DFT results

L12 Co3V, substitutional Zr impurity at the vanadium site (Zr(V)), 1 out of 8 | HISS | DOS near E_F (about ±0.4 eV): 0.260 states/eV per atom